DFT results

amorphous oxide with a metal composition of In:Ga:Zn = 2:2:1, Ga atom (bonded to 4 O; 3.79 Å from the defect) at interstitial H (charge +1; as a hydroxyl; nearest metals Zn at 2.4 Å, Zn at 2.4 Å, In at 2.7 Å, In at 3.4 Å and Ga at 3.5 Å) by r2SCAN meta-GGA (remark: such values missed their lab check; a learned potential made the glass) -> quadrupole interaction constant C_Q of the ⁷¹Ga nucleus -19.6 MHz, η (EFG) 0.64
a-InGaZnO<sub>4</sub> at a low density of 4.75 g/cm³, Ga atom (bonded to 4 O; 3.95 Å from the defect) at interstitial H (charge -1; as a hydroxyl; nearest metals Ga at 2.4 Å, Zn at 2.5 Å, In at 2.5 Å, Zn at 3.0 Å and In at 3.0 Å) by LAK on r2SCAN geometries (remark: such values missed their lab check; a learned potential made the glass; it may ionize in a larger cell; metals trap two of the electrons, and in HSE06 such forms are almost never as stable as charge +1) -> quadrupole interaction constant C_Q of the ⁷¹Ga nucleus 28.1 MHz
amorphous In-Ga oxide (In:Ga = 1:5), Ga atom (bonded to 5 O; to 6 O without the defect; 2.48 Å from the defect) at an O vacancy (charge 0; the missing O was bonded to 1 In and 2 Ga; nearest metals In at 1.5 Å, Ga at 1.8 Å, Ga at 2.5 Å, Ga at 3.4 Å and Ga at 3.7 Å) by LAK on r2SCAN geometries (remark: such values missed their lab check; a learned potential made the glass) -> quadrupole interaction constant C_Q of the ⁷¹Ga nucleus 21.3 MHz
amorphous oxide with a metal composition of In:Ga:Zn = 4:2:3, Ga atom (bonded to 4 O; 3.49 Å from the defect) at interstitial H (charge +1; as a hydroxyl; nearest metals In at 2.6 Å, In at 2.7 Å, Zn at 2.9 Å, In at 3.2 Å and In at 3.3 Å) by HSE06 on r2SCAN geometries (remark: such values missed their lab check; a learned potential made the glass) -> quadrupole interaction constant C_Q of the ⁷¹Ga nucleus 17.3 MHz
amorphous oxide with a metal composition of In:Ga:Zn = 10:1:1, Ga atom (bonded to 4 O; 3.92 Å from the defect) at an O vacancy (charge +2; the missing O was bonded to 3 In; nearest metals In at 2.3 Å, In at 2.5 Å, In at 3.0 Å, In at 3.2 Å and In at 3.5 Å) by LAK on r2SCAN geometries (remark: such values missed their lab check; a learned potential made the glass; the sign means little, as η is near 1) -> quadrupole interaction constant C_Q of the ⁷¹Ga nucleus -11.2 MHz
a-Ga<sub>2</sub>O<sub>3</sub>, Ga atom (bonded to 5 O; 3.36 Å from the defect) at interstitial H (charge -1; as H on metal; nearest metals Ga at 1.5 Å, Ga at 2.7 Å, Ga at 2.9 Å, Ga at 3.1 Å and Ga at 3.4 Å) by LAK on r2SCAN geometries (remark: such values missed their lab check; a learned potential made the glass; usually not the lowest form at this charge) -> quadrupole interaction constant C_Q of the ⁷¹Ga nucleus -10.9 MHz
amorphous oxide of In and Ga in the atomic ratio 1:2, Ga atom (bonded to 4 O; to 5 O without the defect; 2.21 Å from the defect) at an O vacancy holding one H (charge +1; as H on metal; the missing O was bonded to 2 In and 2 Ga; nearest metals Ga at 1.8 Å, Ga at 2.2 Å, In at 2.3 Å, In at 2.7 Å and Ga at 3.5 Å) by r2SCAN meta-GGA (remark: such values missed their lab check; a learned potential made the glass; includes a lasting rearrangement of the glass; the sign means little, as η is near 1) -> quadrupole interaction constant C_Q of the ⁷¹Ga nucleus 13.8 MHz, η (EFG) 0.93
amorphous oxide with a metal composition of In:Ga:Zn = 2:3:1, Ga atom (bonded to 4 O; to 5 O without the defect; 2.36 Å from the defect) at an O vacancy (charge +2; the missing O was bonded to 1 In and 2 Ga; nearest metals Ga at 2.2 Å, In at 2.3 Å, Ga at 2.4 Å, Ga at 3.4 Å and Zn at 3.5 Å) by LAK on r2SCAN geometries (remark: such values missed their lab check; a learned potential made the glass) -> quadrupole interaction constant C_Q of the ⁷¹Ga nucleus 8.5 MHz
amorphous Ga-Zn oxide (Ga:Zn = 1:2), Ga atom (bonded to 4 O; to 5 O without the defect; 3.41 Å from the defect) at interstitial H (charge -1; as H on metal; nearest metals Zn at 1.6 Å, Zn at 1.8 Å, Ga at 2.8 Å, Ga at 2.9 Å and Ga at 3.1 Å) by HSE06 on r2SCAN geometries (remark: such values missed their lab check; a learned potential made the glass; usually not the lowest form at this charge) -> quadrupole interaction constant C_Q of the ⁷¹Ga nucleus -13.1 MHz
amorphous oxide with a metal composition of In:Ga:Zn = 2:1:3, Ga atom (bonded to 4 O at 1.82 to 1.88 Å), quenched structure 1, no defects by HSE06 on r2SCAN geometries (remark: such values missed their lab check; a learned potential made the glass) -> quadrupole interaction constant C_Q of the ⁷¹Ga nucleus 15.9 MHz
amorphous oxide of Ga and Zn in the atomic ratio 5:1, Ga atom (bonded to 4 O at 1.80 to 1.98 Å), quenched structure 2, no defects by HSE06 on r2SCAN geometries (remark: such values missed their lab check; a learned potential made the glass; the sign means little, as η is near 1) -> quadrupole interaction constant C_Q of the ⁷¹Ga nucleus 25.4 MHz
amorphous In-Ga-Zn oxide (In:Ga:Zn = 1:1:2), Ga atom (bonded to 5 O; 3.54 Å from the defect) at interstitial H (charge -1; as a hydroxyl; nearest metals Zn at 2.5 Å, In at 2.6 Å, Zn at 2.6 Å, Zn at 2.9 Å and Zn at 3.0 Å) by LAK on r2SCAN geometries (remark: such values missed their lab check; a learned potential made the glass; it may ionize in a larger cell; metals trap two of the electrons, and in HSE06 such forms are almost never as stable as charge +1; includes a lasting rearrangement of the glass) -> quadrupole interaction constant C_Q of the ⁷¹Ga nucleus 21.1 MHz